## dissociation of adsorbed SiH$_{3}$CH$_{3}$ into adsorbed CH$_{3}$ and SiH$_{3}$ on Si-terminated NbSi$_{2}$(10$\bar{1}$2) with 16.3 preadsorbed F atoms per nm², cell cross-section 1.53 nm^2
RPBE//rev-vdW-DF2 results
remark: the layer has a lower arrangement that the search missed; the surface itself rearranges; the layer rearranges into a higher form than its reference, and a lower one may exist; may include a further rebuilding of the surface; a lower path, on which other bonds change too, may exist; the clean surface was searched harder than the layer; it binds differently on the clean surface
transition-state destabilisation relative to the clean surface, both energies referenced to the gas (positive = less stable): 4.02 eV

## elementary step SiH(CH$_{3}$)$_{3}$* → Si(CH$_{3}$)$_{3}$* + H* on Cl-covered Ir(111) with 7.8 preadsorbed Cl atoms per nm², cell cross-section 1.03 nm^2
r2SCAN+rVV10//rev-vdW-DF2 results
remark: the same calculation in rev-vdW-DF2 missed its lab check on clean surfaces' barriers; the search may have missed a lower arrangement of the layer; the clean surface's value is doubtful
transition-state destabilisation relative to the clean surface, both energies referenced to the gas (positive = less stable): 0.31 eV

## reaction Ru(EtCp)2* → Ru(cyclo[C(CH2CH3)CCHCHCH])(EtCp)* + H* on Ru(10-15) precovered with 5.9 CO per nm², cell cross-section 1.69 nm^2
RPBE//rev-vdW-DF2 results
remark: the barrier may be too low, as DFT didn't follow the whole path
transition-state destabilisation relative to the clean surface, both energies referenced to the gas (positive = less stable): 0.68 eV

## N$_{2}$H$_{4}$* → 2 NH$_{2}$* on Cp-precovered Rh(211) (1.7 Cp/nm²), cell cross-section 1.78 nm^2
RPBE//rev-vdW-DF2 results
remark: the search may have missed a lower arrangement of the layer; the clean surface's cell may differ in width
transition-state destabilisation relative to the clean surface, both energies referenced to the gas (positive = less stable): 0.34 eV

## reaction TiCpCl3* → TiCpCl2* + Cl* on Si-terminated C54-TiSi2(111) precovered with 3.3 (Cp) per nm², cell cross-section 1.82 nm^2
rev-vdW-DF2 results
remark: this method missed its lab check on clean surfaces' barriers; only an estimate, as no saddle converged; the clean surface's cell may differ in width; it binds differently on the clean surface
transition-state destabilisation relative to the clean surface, both energies referenced to the gas (positive = less stable): 0.73 eV

## the reaction MoCl4* → MoCl3* + Cl* on Mo(321) precovered with 12.6 NH per nm², 1.11 nm² cell
RPBE//rev-vdW-DF2 results
transition-state destabilisation relative to the clean surface, both energies referenced to the gas (positive = less stable): 1.99 eV

## splitting of surface-bound SiHCl$_{3}$ into adsorbed SiHCl$_{2}$ and one chlorine adatom on the silicon-terminated (112) face of tetragonal MoSi$_{2}$ precovered with 5.6 iodine atoms per square nanometer, cell cross-section 1.24 nm^2
RPBE//rev-vdW-DF2 results
remark: the barrier may be too high, as the path starts above the reactants' lowest state; the surface itself rearranges; the layer rearranges into a higher form than its reference, and a lower one may exist; the search may have missed a lower arrangement of the layer; it binds differently on the clean surface
transition-state destabilisation relative to the clean surface, both energies referenced to the gas (positive = less stable): 2.07 eV

## the reaction Ni(CH2CHCH2)(Cp)* → Ni(CH2CHCH)(Cp)* + H* on Ni/Si-terminated NiSi(111) precovered with 1.7 CH2CHCH2 per nm², 1.16 nm² cell
optB88-vdW//rev-vdW-DF2 results
remark: the same calculation in rev-vdW-DF2 missed its lab check on clean surfaces' barriers; the clean surface was searched harder than the layer; it binds differently on the clean surface
transition-state destabilisation relative to the clean surface, both energies referenced to the gas (positive = less stable): -0.15 eV

## the reaction Pt(CH3)3(Cp)* → Pt(CH3)3* + (Cp)* on Si-terminated PtSi(011) (axes b < a < c) precovered with 17.7 Pt per nm², 1.58 nm² cell
rev-vdW-DF2 results
remark: this method missed its lab check on clean surfaces' barriers; the barrier may be far too high, as the path may not begin at the reactant's lowest pose; the surface itself rearranges; the clean surface's value is doubtful; it binds differently on the clean surface
transition-state destabilisation relative to the clean surface, both energies referenced to the gas (positive = less stable): -1.40 eV